formula  system  method  remark  reaction energy per added molecule (on going from 3.22 to 4.02 per nm², negative if favourable) [eV]  reaction energy per added molecule (on going from 4.02 to 4.60 per nm², negative if favourable) [eV]
bare Rh(111)  ordered monolayer of the phosphonic acid C4H11O3P (R-PO(OH)2 → RPO3* + H2, R = butyl)  optB88-vdW on rev-vdW-DF2 geometries  not checked against measurements; a small difference, which magnifies errors  -1.1  -1.2